Relaxed structures from a DFT study of interstitial O in GaAlSb2 (P-4m2)

They can include metastable forms and reference structures, such as a clean host or a free molecule. Learned potentials proposed many of the starting structures, and made any amorphous part.

A periodic cell (Al12Ga12OSb24, charge -2), relaxed in r2SCAN+rVV10 with forces of up to 0.17 eV/Å left:
49
Lattice="-4.3383 -8.6766 -6.1288 4.3383 -8.6766 6.1288 -8.6766 4.3383 6.1288" pbc="T T T"
Al -6.565 -6.492 -3.079
Sb -2.205 -12.761 -1.721
Sb -2.181 -4.596 -1.74
Sb -6.489 -8.687 -1.546
Sb -6.464 -4.339 -1.538
Sb -2.12 -8.671 -1.221
Ga -4.268 -13.001 -0.056
Ga -0.131 -12.888 -0.099
Ga -0.11 -4.456 -0.117
Ga -4.234 -4.364 -0.073
Ga -8.663 -8.674 0.007
Ga -8.603 -4.335 -0.011
Ga -4.378 -8.682 0.099
Ga 0.063 -8.656 0.185
Ga -12.748 -4.35 0.353
Sb -0.153 -15.001 1.448
Sb -8.671 -6.502 1.519
Sb -0.164 -2.369 1.465
Sb -8.689 -2.181 1.528
Sb -4.371 -2.194 1.482
Sb -4.38 -10.882 1.564
Sb 0.036 -10.855 1.588
Sb -4.375 -6.476 1.558
Sb 0.039 -6.468 1.602
O -11.285 -4.352 1.92
Al -10.983 -5.927 2.77
Al -10.993 -2.768 2.763
Al -6.54 -10.869 3.113
Al -2.177 -10.843 3.067
Al -6.537 -6.494 3.102
Al -2.184 -6.501 3.079
Al -6.521 -2.175 3.053
Al -2.241 -2.211 3.067
Al 2.155 -10.886 3.198
Al 2.176 -6.46 3.191
Sb -6.486 -13.039 4.634
Sb -6.53 -8.674 4.629
Sb -2.186 -8.675 4.614
Sb -6.539 -4.321 4.643
Sb -2.198 -4.346 4.649
Sb -6.508 -0.008 4.602
Sb 2.294 -8.674 4.681
Ga 0.049 -8.684 6.082
Ga -4.354 -8.677 6.166
Ga -4.365 -4.345 6.178
Sb -0.038 -6.507 7.616
Sb -4.392 -6.514 7.697
Sb -4.365 -2.16 7.684
Al -2.189 -6.503 9.19

A periodic cell (Al12Ga12OSb24), relaxed in r2SCAN+rVV10 with forces of up to 0.44 eV/Å left:
49
Lattice="-4.3383 -8.6766 -6.1288 4.3383 -8.6766 6.1288 -8.6766 4.3383 6.1288" pbc="T T T"
O -4.314 -8.065 -4.673
Al -6.599 -6.338 -2.955
Al -2.097 -6.338 -2.936
Sb -2.206 -12.971 -1.568
Sb -6.475 -8.605 -1.565
Sb -2.179 -8.618 -1.564
Sb -6.574 -4.204 -1.413
Sb -2.118 -4.205 -1.421
Ga -4.349 -12.977 -0.007
Ga -0.023 -8.732 -0.022
Ga -8.65 -8.647 -0.043
Ga -4.327 -8.63 -0.013
Ga -4.338 -4.28 0.021
Ga -8.747 -4.286 0.076
Sb -0.018 -10.901 1.507
Sb -4.324 -10.804 1.503
Sb 0.001 -6.61 1.531
Sb -8.681 -6.499 1.519
Sb -4.322 -6.463 1.512
Sb 0.009 -2.329 1.516
Sb -4.341 -2.129 1.546
Sb -8.702 -2.099 1.554
Sb 0.003 -14.79 1.824
Al -6.502 -10.819 3.027
Al -10.861 -6.455 3.039
Al -6.498 -6.464 3.038
Al -2.146 -2.111 3.042
Al -2.177 -10.794 3.076
Al -2.164 -6.454 3.073
Al -6.515 -2.14 3.069
Sb -6.491 -12.99 4.558
Sb -6.479 -8.647 4.551
Sb -2.161 -8.623 4.606
Sb 2.138 -8.649 4.559
Sb -6.518 -4.318 4.599
Sb -2.175 -4.274 4.591
Sb -6.505 0.023 4.593
Ga -8.683 -8.669 6.004
Ga -8.686 4.032 5.975
Ga 0.01 -8.659 6.133
Ga -4.337 -8.645 6.119
Ga -4.34 -4.316 6.117
Ga -8.626 -0.122 6.17
Sb -4.339 -6.482 7.639
Sb 0.008 -6.474 7.632
Sb -4.332 -2.134 7.62
Al -6.515 -6.481 9.166
Al -2.158 -6.491 9.17
Al -6.496 -2.133 9.17

A periodic cell (Al12Ga12OSb24, atomic moments summing to 1.1 μB), relaxed in r2SCAN+rVV10 with forces of up to 0.16 eV/Å left:
49
Lattice="-4.3383 -8.6766 -6.1288 4.3383 -8.6766 6.1288 -8.6766 4.3383 6.1288" pbc="T T T"
Al -6.578 -6.507 -3.082
Sb -2.209 -12.719 -1.663
Sb -2.199 -4.625 -1.705
Sb -6.471 -8.691 -1.546
Sb -6.472 -4.346 -1.545
Sb -2.082 -8.662 -1.205
Ga -0.1 -12.833 -0.09
Ga -4.271 -4.38 -0.068
Ga -4.292 -12.987 -0.038
Ga -8.656 -8.671 -0.009
Ga -8.61 -4.35 -0.027
Ga -4.355 -8.68 0.09
Ga -12.691 -4.38 0.352
Sb -0.186 -14.97 1.422
Sb -0.193 -2.423 1.433
Sb -8.686 -6.505 1.517
Sb -8.709 -2.19 1.518
Sb -4.377 -2.201 1.476
Sb -4.372 -10.87 1.576
Sb 0.048 -10.82 1.64
Sb -4.37 -6.477 1.564
Sb 0.043 -6.484 1.638
O -11.389 -4.37 1.947
Al -11.007 -5.955 2.745
Al -11.014 -2.777 2.727
Al -6.535 -2.181 3.031
Al -6.535 -10.85 3.113
Al -2.182 -10.838 3.081
Al -6.542 -6.49 3.087
Al -2.192 -6.496 3.091
Al -2.252 -2.212 3.061
Al 2.213 -10.914 3.191
Al 2.221 -6.407 3.173
Sb -6.478 -13.036 4.616
Sb -6.529 -8.655 4.626
Sb -2.194 -8.67 4.625
Sb -6.514 -4.317 4.628
Sb -6.494 -0.022 4.588
Sb 2.264 -8.652 4.71
Sb -2.195 -4.339 4.654
Ga -8.757 -0.179 5.988
Ga 0.021 -8.679 6.108
Ga -4.369 -8.683 6.159
Ga -4.36 -4.336 6.168
Ga -8.55 -4.318 6.305
Sb -0.047 -6.497 7.625
Sb -4.374 -6.51 7.684
Sb -4.345 -2.151 7.677
Al -2.192 -6.513 9.188

A periodic cell (Al12Ga12OSb24, charge +2), relaxed in r2SCAN+rVV10 with forces of up to 0.16 eV/Å left:
49
Lattice="-4.3383 -8.6766 -6.1288 4.3383 -8.6766 6.1288 -8.6766 4.3383 6.1288" pbc="T T T"
Al -6.52 -6.502 -3.135
O -2.237 -8.718 -2.901
Sb -2.192 -12.695 -1.618
Sb -6.57 -8.69 -1.603
Sb -2.187 -4.672 -1.624
Sb -6.482 -4.362 -1.581
Sb -2.213 -8.402 -0.788
Ga -0.065 -12.954 -0.073
Ga -4.316 -4.391 -0.066
Ga -8.642 -4.341 -0.098
Ga -4.641 -8.694 0.161
Sb -0.076 -15.184 1.402
Sb -8.652 -6.497 1.438
Sb -4.329 -2.194 1.445
Sb -0.093 -2.206 1.401
Sb -8.646 -2.204 1.455
Sb -4.392 -10.912 1.59
Sb 0.011 -10.909 1.587
Sb -4.401 -6.464 1.599
Sb 0.023 -6.435 1.607
Al -10.891 -6.134 2.781
Al -10.883 -2.602 2.777
Al -6.493 -2.171 2.995
Al -2.193 -2.208 3.015
Al -6.577 -10.859 3.084
Al -2.184 -10.833 3.061
Al -6.582 -6.523 3.094
Al -2.19 -6.507 3.082
Al 2.195 -6.356 3.101
Sb 2.141 -8.683 4.517
Sb -6.522 -0.01 4.537
Sb -6.519 -13.057 4.582
Sb -6.544 -8.692 4.61
Sb -2.187 -8.681 4.601
Sb -6.497 -4.32 4.576
Sb -2.205 -4.335 4.614
Ga -8.711 -0.071 6.029
Ga -4.363 -8.68 6.101
Ga 0.013 -8.674 6.074
Ga -4.369 -4.336 6.144
Ga 0.009 -4.293 6.054
Ga -4.382 -0.005 6.079
Ga -8.442 -4.329 6.307
Sb -4.361 -6.533 7.642
Sb 0.008 -6.488 7.576
Sb -4.37 -2.151 7.639
Al -2.159 -6.509 9.119
Al -6.486 -6.639 9.213
Ga -4.396 -4.355 12.155

A periodic cell (Al12Ga12OSb24, charge +1, atomic moments summing to 0.5 μB), relaxed in r2SCAN+rVV10 with forces of up to 0.20 eV/Å left:
49
Lattice="-4.3383 -8.6766 -6.1288 4.3383 -8.6766 6.1288 -8.6766 4.3383 6.1288" pbc="T T T"
Al -6.51 -6.511 -3.12
O -2.236 -8.822 -2.928
Sb -2.174 -4.524 -1.714
Sb -2.184 -12.699 -1.594
Sb -6.52 -8.701 -1.593
Sb -6.477 -4.358 -1.576
Sb -2.22 -8.22 -0.846
Ga -4.276 -4.375 -0.093
Ga -8.644 -4.345 -0.091
Ga -4.567 -8.739 0.178
Sb -0.049 -15.196 1.435
Sb -8.643 -6.522 1.415
Sb -4.328 -2.198 1.448
Sb -0.1 -2.235 1.386
Sb -8.672 -2.22 1.484
Sb -4.395 -10.935 1.6
Sb 0.019 -10.898 1.576
Sb -4.396 -6.465 1.57
Sb 0.008 -6.439 1.589
Al -10.888 -6.227 2.763
Al -10.885 -2.668 2.859
Al -6.497 -2.182 2.998
Al -2.183 -2.207 3.015
Al -6.577 -10.882 3.09
Al -2.178 -10.842 3.061
Al -6.577 -6.506 3.08
Al -2.201 -6.509 3.081
Al 2.18 -6.31 3.091
Sb 2.124 -8.606 4.522
Sb -6.512 -0.021 4.541
Sb -6.543 -13.058 4.605
Sb -6.533 -8.691 4.589
Sb -2.204 -8.686 4.609
Sb -6.529 -4.323 4.59
Sb -2.208 -4.336 4.604
Ga -8.736 -0.073 5.999
Ga -4.382 -8.691 6.125
Ga -0.005 -8.676 6.088
Ga 4.254 -8.701 6.061
Ga -8.71 -8.634 6.076
Ga -4.373 -4.337 6.135
Ga -0.003 -4.315 6.066
Ga -4.346 -0.028 6.061
Ga -8.52 -4.348 6.3
Sb -4.353 -6.518 7.638
Sb 0.006 -6.498 7.595
Sb -4.371 -2.157 7.637
Al -2.163 -6.51 9.14
Al -6.485 -6.523 9.212

A periodic cell (Al12Ga12OSb24), relaxed in r2SCAN+rVV10 with forces of up to 0.16 eV/Å left:
49
Lattice="-4.3383 -8.6766 -6.1288 4.3383 -8.6766 6.1288 -8.6766 4.3383 6.1288" pbc="T T T"
Ga -4.254 -8.528 -5.98
Al -6.493 -6.47 -3.042
Sb -2.182 -13.015 -1.534
Sb -6.49 -8.658 -1.539
Sb -2.164 -8.746 -1.529
Sb -2.15 -4.486 -1.534
Sb -6.494 -4.312 -1.52
Ga -4.346 -12.979 0.015
Ga -4.329 -8.647 0.003
Ga -8.671 -4.352 -0.014
Ga -4.309 -4.315 -0.021
Sb 0.006 -10.854 1.459
Sb -4.32 -10.812 1.526
Sb -8.676 -6.526 1.501
Sb -4.328 -6.476 1.517
Sb -0.011 -6.491 1.485
Sb -8.65 -2.184 1.489
Sb -4.29 -2.127 1.483
Sb 0.002 -2.138 1.484
Sb 0.066 -15.058 1.624
Al -6.504 -10.846 3.046
Al -2.123 -10.847 3.039
Al -10.851 -6.531 3.039
Al -6.506 -6.508 3.044
Al -6.472 -2.164 3.018
Al -2.157 -6.487 3.057
Al -10.768 -2.259 3.091
Al -2.144 -2.146 3.053
O 2.213 -10.038 4.241
Sb -6.538 -12.974 4.63
Sb -6.496 -8.683 4.569
Sb -2.113 -8.672 4.565
Sb -6.503 -4.329 4.562
Sb -2.157 -4.317 4.588
Sb -6.506 -0.007 4.577
Sb 2.19 -8.226 4.93
Ga -8.67 -8.665 6.082
Ga -4.295 -8.715 6.06
Ga -4.34 -4.366 6.093
Ga -8.663 -4.33 6.104
Ga -8.678 0.023 6.096
Ga -4.334 -0.008 6.096
Ga -0.066 -8.531 6.254
Sb -4.322 -6.557 7.571
Sb -4.316 -2.19 7.605
Sb -0.057 -6.391 7.772
Al -6.497 -6.78 9.065
Al -6.503 -2.098 9.102
Al -2.255 -6.472 9.246

A periodic cell (Al12Ga12OSb24), relaxed in r2SCAN+rVV10 with forces of up to 0.30 eV/Å left:
49
Lattice="-4.3383 -8.6766 -6.1288 4.3383 -8.6766 6.1288 -8.6766 4.3383 6.1288" pbc="T T T"
Al -6.537 -6.337 -3.108
Al -2.22 -10.826 -3.018
Sb -2.159 -4.351 -1.557
Sb -6.566 -4.217 -1.576
Sb -2.168 -13.022 -1.525
Sb -2.176 -8.649 -1.517
Sb -6.541 -8.183 -1.213
Ga -4.388 -4.433 -0.13
Ga -0.006 -13.043 0.009
Ga -8.688 -4.301 0.014
Ga -0.013 -0.037 -0.007
Ga -4.264 -8.681 0.085
Ga -8.757 -8.592 0.142
Sb -4.409 -2.316 1.384
Sb -0.009 -15.22 1.523
Sb -4.335 -10.889 1.523
Sb 0.003 -10.858 1.514
Sb -4.333 -6.479 1.546
Sb 0.001 -6.52 1.515
Sb 0.041 -2.241 1.454
Sb -8.663 -2.137 1.527
Sb -8.713 -6.414 1.619
Al -2.218 -2.296 2.832
Al -2.167 -10.735 3.045
Al -10.845 -2.164 3.043
Al -6.468 -2.193 3.035
Al -6.493 -10.829 3.082
Al 2.167 -10.839 3.06
Al -6.5 -6.489 3.095
Al 2.166 -6.511 3.067
Al -2.155 -6.429 3.076
O -2.564 -0.733 3.436
Sb -6.512 -13 4.608
Sb -6.507 -8.665 4.617
Sb 2.154 -8.679 4.6
Sb -2.172 -8.602 4.591
Sb -6.5 -4.322 4.614
Sb -2.163 -4.271 4.602
Sb -6.46 -0.017 4.562
Ga -0.012 -8.745 6.127
Ga -4.33 -8.644 6.134
Ga -8.674 -4.352 6.127
Ga 0.001 -4.383 6.124
Ga -4.326 -4.314 6.131
Ga -8.633 -0.06 6.066
Sb -0.018 -6.561 7.636
Sb -4.333 -6.48 7.66
Sb -4.327 -2.156 7.675
Al -2.165 -6.494 9.204

A periodic cell (Al12Ga12OSb24, charge -1, atomic moments summing to 0.5 μB), relaxed in r2SCAN+rVV10 with forces of up to 0.35 eV/Å left:
49
Lattice="-4.3383 -8.6766 -6.1288 4.3383 -8.6766 6.1288 -8.6766 4.3383 6.1288" pbc="T T T"
Al -2.226 -6.584 -3.015
Al -6.467 -6.286 -3.011
Sb -2.169 -13.084 -1.595
Sb -6.534 -8.582 -1.606
Sb -6.496 -4.019 -1.569
Sb -2.202 -8.755 -1.499
Sb -2.19 -4.371 -1.536
Ga -4.424 -8.753 -0.022
Ga -8.666 -4.378 -0.046
Ga -0.031 -4.411 0.01
Ga -4.357 -4.347 -0.011
Ga -0.021 -0.051 -0.007
Sb -4.439 -11.011 1.357
Sb 0.051 -10.956 1.404
Sb -4.353 -6.564 1.449
Sb -0.012 -15.219 1.508
Sb -8.67 -6.561 1.476
Sb -0.014 -6.6 1.492
Sb -0.013 -2.218 1.507
Sb -8.732 -2.304 1.597
Sb -4.286 -2.257 1.599
Al -2.212 -10.622 2.727
O -2.262 -8.906 2.88
Al -2.205 -7.151 2.929
Al -6.512 -10.943 2.99
Al -6.489 -6.559 3.006
Al -10.842 -6.543 3.03
Al 2.104 -10.857 3.086
Al -6.507 -2.214 3.063
Al -2.13 -2.175 3.134
Sb -2.168 -4.538 4.34
Sb -6.474 -8.763 4.512
Sb -6.477 -4.405 4.549
Sb -6.528 -13.062 4.589
Sb 2.137 -8.685 4.602
Sb -6.535 -0.04 4.594
Sb -2.183 -8.038 5.437
Ga -8.642 -8.778 6.028
Ga -0.092 -4.486 5.967
Ga -4.247 -4.439 6.014
Ga -8.631 -4.408 6.078
Ga -4.336 -0.052 6.087
Ga -4.496 -8.803 6.284
Ga 0.136 -8.74 6.32
Sb -4.328 -2.266 7.558
Sb -4.412 -6.521 7.691
Sb 0.059 -6.478 7.724
Al -6.5 -2.224 9.111
Al -2.188 -6.552 9.169

A periodic cell (Al12Ga12OSb24, charge -1, atomic moments summing to 0.5 μB), relaxed in r2SCAN+rVV10 with forces of up to 0.28 eV/Å left:
49
Lattice="-4.3383 -8.6766 -6.1288 4.3383 -8.6766 6.1288 -8.6766 4.3383 6.1288" pbc="T T T"
Al -6.524 -6.589 -3.043
Sb -6.544 -8.901 -1.692
Sb -6.574 -4.325 -1.596
Sb -2.205 -12.98 -1.501
Sb -2.15 -8.648 -1.53
Sb -2.252 -4.349 -1.5
Ga -4.422 -8.695 -0.122
Ga -0.029 -13.001 0.021
Ga -8.692 -4.322 -0.017
Ga -4.461 -4.339 -0.018
Ga -4.319 -12.995 0.112
Ga -0.285 -4.326 0.286
Sb -0.017 -15.163 1.536
Sb -4.305 -10.771 1.533
Sb -0.003 -10.842 1.542
Sb -4.399 -6.552 1.454
Sb 0.113 -6.632 1.533
Sb -8.644 -6.52 1.481
Sb -8.667 -2.15 1.506
Sb -4.429 -2.124 1.461
Sb 0.118 -2.019 1.528
O -1.958 -4.306 1.82
Al -2.14 -5.863 2.693
Al -2.148 -2.758 2.693
Al -6.484 -10.8 3.05
Al -6.499 -6.523 3.043
Al -10.838 -2.138 3.044
Al 2.149 -10.861 3.108
Al -2.167 -10.729 3.095
Al -10.772 -6.475 3.064
Al 2.202 -6.503 3.127
Al -6.518 -2.088 3.088
Sb -2.197 -8.418 4.45
Sb -6.504 -12.986 4.558
Sb -6.522 -8.659 4.635
Sb 2.156 -8.681 4.642
Sb -6.479 -4.331 4.563
Sb -6.654 0.009 4.713
Sb -2.227 -4.316 4.907
Ga -4.337 -0.006 6.018
Ga -8.65 -12.943 6.091
Ga -4.28 -8.651 6.081
Ga -0.106 -8.627 6.059
Ga -8.635 -4.384 6.087
Ga -4.441 -4.327 6.274
Sb -4.364 -6.542 7.714
Sb -0.011 -6.532 7.686
Sb -4.346 -2.098 7.695
Al -2.175 -6.556 9.239

A periodic cell (Al12Ga12OSb24, charge -2), relaxed in r2SCAN+rVV10 with forces of up to 0.24 eV/Å left:
49
Lattice="-4.3383 -8.6766 -6.1288 4.3383 -8.6766 6.1288 -8.6766 4.3383 6.1288" pbc="T T T"
Al -6.513 -6.552 -3.032
Sb -6.548 -4.349 -1.557
Sb -2.082 -4.316 -1.57
Sb -2.198 -13.018 -1.501
Sb -6.564 -8.74 -1.547
Sb -2.119 -8.712 -1.544
Ga -4.311 -4.286 -0.161
Ga -4.342 -8.709 -0.12
Ga -4.345 -12.989 0.045
Ga -12.965 -4.354 0.008
Ga -0.059 -13.069 0.053
Ga -8.648 -8.609 0.119
Ga -0.018 -8.582 0.104
Ga -8.622 -4.379 0.144
Ga 0.018 -4.431 0.094
Sb -4.338 -6.481 1.216
Sb 0.022 -10.853 1.518
Sb -4.353 -10.798 1.536
Sb -4.316 -2.233 1.53
Sb 0.07 -2.187 1.53
Sb -8.637 -2.097 1.505
Sb 0.01 -15.227 1.581
Sb -8.404 -6.51 1.716
Sb -0.245 -6.502 1.74
Al -2.157 -10.871 3.046
Al -10.722 -6.53 3.033
Al -2.128 -2.21 3.044
Al -6.518 -10.898 3.113
Al 2.082 -6.502 3.06
Al -10.779 -2.188 3.07
Al -6.503 -2.168 3.096
Al -2.818 -6.568 3.409
Al -5.919 -6.544 3.383
O -4.371 -6.709 4.252
Sb -2.057 -8.785 4.642
Sb 2.211 -8.676 4.614
Sb -2.146 -4.304 4.638
Sb -6.425 -13.06 4.653
Sb -6.605 -8.782 4.659
Sb -6.548 -4.284 4.672
Sb -6.474 -0.021 4.675
Ga -4.332 -8.554 5.998
Ga -4.337 -4.247 6.134
Ga 0.07 -8.721 6.182
Sb -4.29 -6.449 7.629
Sb 0.005 -6.522 7.673
Sb -4.362 -2.141 7.726
Al -6.45 -6.487 9.164
Al -2.171 -6.545 9.24

A periodic cell (Al12Ga12OSb24, charge -2), relaxed in r2SCAN+rVV10 with forces of up to 0.32 eV/Å left:
49
Lattice="-4.3383 -8.6766 -6.1288 4.3383 -8.6766 6.1288 -8.6766 4.3383 6.1288" pbc="T T T"
Al -6.509 -6.477 -3.059
Sb -2.18 -12.766 -1.723
Sb -2.176 -4.587 -1.732
Sb -6.466 -8.692 -1.548
Sb -6.555 -4.342 -1.486
Sb -2.186 -8.67 -1.229
Ga -4.245 -13.011 -0.064
Ga -0.113 -12.973 -0.083
Ga -4.273 -4.355 -0.107
Ga -0.094 -4.373 -0.111
Ga -0.073 -0.013 0.032
Ga -4.395 -8.68 0.139
Ga 0.029 -8.669 0.138
Ga -8.765 -4.342 0.135
Sb -0.083 -15.13 1.45
Sb -8.573 -6.589 1.519
Sb 0.049 -6.45 1.543
Sb -4.309 -2.205 1.492
Sb -0.066 -2.244 1.456
Sb -8.579 -2.098 1.521
Sb -4.359 -10.897 1.571
Sb 0.02 -10.884 1.555
Sb -4.332 -6.455 1.559
O -10.765 -4.337 1.843
Al -10.836 -5.881 2.726
Al -10.851 -2.791 2.723
Al -6.516 -10.884 3.115
Al -2.161 -10.875 3.086
Al 2.159 -10.934 3.13
Al -6.472 -6.506 3.114
Al -2.136 -6.485 3.058
Al 2.179 -6.417 3.13
Al -6.449 -2.158 3.067
Al -2.159 -2.202 3.054
Sb -6.549 -13.042 4.648
Sb -6.511 -8.687 4.632
Sb -2.162 -8.663 4.583
Sb 2.139 -8.677 4.55
Sb -6.536 -4.322 4.635
Sb -2.169 -4.342 4.636
Sb -6.486 0.008 4.605
Ga 0.009 -8.683 6.125
Ga -4.317 -8.643 6.127
Ga -4.292 -0.04 6.113
Ga -4.354 -4.341 6.157
Sb 0.007 -6.499 7.632
Sb -4.356 -6.502 7.676
Sb -4.337 -2.178 7.677
Al -2.159 -6.491 9.187

A periodic cell (Al12Ga12OSb24), relaxed in r2SCAN+rVV10 with forces of up to 0.28 eV/Å left:
49
Lattice="-4.3383 -8.6766 -6.1288 4.3383 -8.6766 6.1288 -8.6766 4.3383 6.1288" pbc="T T T"
Al -2.238 -6.591 -3.022
Al -6.497 -6.315 -3.043
Sb -2.172 -13.082 -1.598
Sb -6.553 -8.592 -1.61
Sb -6.508 -4.039 -1.584
Sb -2.204 -8.761 -1.515
Sb -2.184 -4.381 -1.55
Ga -4.429 -8.758 -0.054
Ga -8.665 -4.374 -0.038
Ga -4.353 -4.351 -0.037
Ga -0.042 -4.407 0.01
Ga -0.028 -0.057 0.001
Sb -4.425 -10.977 1.377
Sb 0.05 -10.926 1.403
Sb -4.363 -6.582 1.43
Sb -0.024 -15.22 1.503
Sb -8.658 -6.556 1.48
Sb 0.009 -6.614 1.476
Sb -0.009 -2.222 1.508
Sb -8.735 -2.308 1.611
Sb -4.297 -2.267 1.581
Al -2.195 -10.616 2.753
Al -2.198 -7.034 2.894
Al -6.502 -10.926 3.018
Al -6.483 -6.551 3.015
Al -10.836 -6.547 3.022
Al 2.128 -10.879 3.062
Al -6.504 -2.205 3.064
Al -2.137 -2.166 3.108
O -2.22 -8.878 3.182
Sb -2.163 -4.505 4.343
Sb -6.491 -8.742 4.536
Sb -6.461 -4.395 4.547
Sb -6.528 -13.049 4.604
Sb 2.144 -8.703 4.585
Sb -6.534 -0.048 4.613
Sb -2.217 -8.224 5.256
Ga -8.671 -8.769 6.045
Ga -0.085 -4.461 5.967
Ga -8.63 -4.403 6.043
Ga -4.238 -4.416 6.011
Ga -4.335 -0.053 6.106
Ga -4.527 -8.807 6.31
Ga 0.128 -8.76 6.294
Sb -4.312 -2.262 7.576
Sb -4.364 -6.512 7.674
Sb 0.014 -6.487 7.69
Al -6.49 -2.229 9.122
Al -2.181 -6.551 9.212

A periodic cell (Al12Ga12OSb24), relaxed in r2SCAN+rVV10 with forces of up to 0.34 eV/Å left:
49
Lattice="-4.3383 -8.6766 -6.1288 4.3383 -8.6766 6.1288 -8.6766 4.3383 6.1288" pbc="T T T"
Ga -4.259 -8.507 -5.989
Al -6.493 -6.469 -3.044
Sb -2.177 -13.077 -1.531
Sb -2.164 -8.788 -1.529
Sb -6.479 -8.656 -1.545
Sb -2.15 -4.52 -1.549
Sb -6.498 -4.312 -1.522
Ga -4.343 -12.97 0.009
Ga -4.324 -8.64 0.005
Ga -8.675 -4.339 -0.017
Ga -4.305 -4.305 -0.039
Sb -4.313 -10.805 1.529
Sb 0.013 -10.833 1.471
Sb -8.679 -6.512 1.506
Sb -4.329 -6.459 1.508
Sb -0.022 -6.485 1.477
Sb -8.645 -2.171 1.487
Sb -4.284 -2.12 1.47
Sb 0.002 -2.129 1.47
Sb 0.067 -15.046 1.63
Al -6.5 -10.843 3.047
Al -2.124 -10.838 3.049
Al -10.859 -6.579 3.038
Al -6.504 -6.502 3.039
Al -6.463 -2.159 3.01
Al -2.141 -2.142 3.044
Al -2.163 -6.49 3.057
Al -10.763 -2.303 3.083
O 2.192 -10.148 4.391
Sb -6.539 -12.972 4.629
Sb -6.501 -8.674 4.566
Sb -2.138 -8.664 4.58
Sb -6.498 -4.324 4.556
Sb -2.148 -4.314 4.576
Sb -6.508 -0.007 4.576
Sb 2.183 -8.256 4.913
Ga -8.664 -8.654 6.09
Ga -4.319 -8.686 6.077
Ga -8.658 -4.319 6.093
Ga -4.33 -4.347 6.079
Ga -8.685 0.027 6.089
Ga -4.325 0.019 6.084
Ga -0.074 -8.515 6.247
Sb -4.332 -6.521 7.59
Sb -4.297 -2.168 7.585
Sb -0.055 -6.377 7.768
Al -6.498 -6.772 9.102
Al -6.496 -2.148 9.064
Al -2.248 -6.47 9.246

A periodic cell (Al12Ga12OSb24), relaxed in r2SCAN+rVV10 with forces of up to 0.39 eV/Å left:
49
Lattice="-4.3383 -8.6766 -6.1288 4.3383 -8.6766 6.1288 -8.6766 4.3383 6.1288" pbc="T T T"
Al -6.493 -6.202 -3.161
Al -2.213 -6.473 -3.07
O -6.252 -7.249 -1.829
Sb -2.156 -12.971 -1.543
Sb -2.181 -8.655 -1.535
Sb -2.159 -4.304 -1.546
Sb -6.494 -4.143 -1.523
Sb -6.458 -9.081 -1.189
Ga -4.314 -13.015 -0.008
Ga -8.657 -4.325 -0.009
Ga -4.33 -4.332 -0.04
Ga -4.218 -8.819 0.16
Sb 0.013 -15.095 1.448
Sb 0.025 -10.791 1.486
Sb -8.641 -6.51 1.497
Sb -4.323 -6.507 1.476
Sb -0.004 -6.464 1.516
Sb -8.69 -2.181 1.547
Sb -4.36 -2.19 1.513
Sb 0.034 -2.127 1.486
Sb -4.267 -10.957 1.655
Al -10.819 -6.474 3.04
Al -6.468 -6.482 3.034
Al -2.159 -2.194 2.978
Al -6.502 -10.849 3.092
Al -2.081 -10.7 3.105
Al 2.121 -6.505 3.118
Al -2.182 -6.428 3.054
Al -6.507 -2.165 3.073
Sb -6.504 -13.012 4.616
Sb 2.147 -8.678 4.621
Sb -6.466 -8.642 4.563
Sb -2.166 -8.557 4.622
Sb -6.494 -4.33 4.597
Sb -2.162 -4.28 4.618
Sb -6.484 0.006 4.596
Ga -8.681 -12.959 6.116
Ga -4.335 -8.692 6.144
Ga -0.004 -8.69 6.145
Ga -8.632 -8.605 6.066
Ga -4.339 -4.355 6.145
Ga -8.674 -4.285 6.104
Ga -8.662 0.033 6.104
Ga -4.402 -0.089 6.234
Sb 0.003 -6.505 7.629
Sb -4.319 -6.521 7.662
Sb -4.381 -2.246 7.744
Al -6.5 -6.476 9.178
Al -2.144 -6.492 9.196

A periodic cell (Al12Ga12OSb24, charge -1, atomic moments summing to 0.5 μB), relaxed in r2SCAN+rVV10 with forces of up to 0.18 eV/Å left:
49
Lattice="-4.3383 -8.6766 -6.1288 4.3383 -8.6766 6.1288 -8.6766 4.3383 6.1288" pbc="T T T"
Al -2.194 -10.855 -3.025
Al -2.139 -6.488 -3.011
Sb -6.536 -8.412 -1.685
Sb -2.27 -13.025 -1.511
Sb -2.183 -8.669 -1.5
Sb -2.215 -4.29 -1.51
Sb -6.586 -4.305 -1.22
Ga -8.625 -8.64 -0.06
Ga -4.442 -8.625 -0.076
Ga -0.031 -4.312 0.003
Ga -4.333 -4.314 0.1
Ga -8.789 -4.323 0.157
Ga -0.38 -12.995 0.353
Sb 0.111 -15.316 1.526
Sb -4.42 -10.798 1.46
Sb 0.125 -10.667 1.514
Sb -4.353 -6.527 1.549
Sb -0.01 -6.474 1.517
Sb -0.004 -2.158 1.53
Sb -4.306 -2.087 1.518
Sb -8.704 -6.543 1.587
Sb -8.69 -2.081 1.556
O -1.896 -12.964 1.865
Al -2.131 -14.538 2.713
Al -2.135 -11.393 2.716
Al -6.485 -2.112 3.033
Al -6.512 -10.744 3.085
Al -6.512 -6.561 3.111
Al -2.181 -6.584 3.064
Al -2.169 -2.044 3.082
Sb -2.203 -8.888 4.43
Sb -6.5 -4.299 4.54
Sb -2.245 -4.322 4.516
Sb -6.472 -12.995 4.556
Sb 2.191 -8.642 4.584
Sb -6.525 0.029 4.618
Sb -6.685 -8.662 4.722
Ga -4.355 -8.677 5.99
Ga -0.076 -8.681 5.999
Ga -4.357 -4.313 6.102
Ga -0.143 -4.324 6.094
Ga -8.644 -4.25 6.068
Sb -4.298 -6.515 7.594
Sb -0.05 -6.531 7.572
Sb -4.321 -2.139 7.623
Al -6.43 -6.468 9.175
Al -2.153 -6.506 9.159
Al -6.493 -2.133 9.158
Ga -4.295 -4.38 12.198
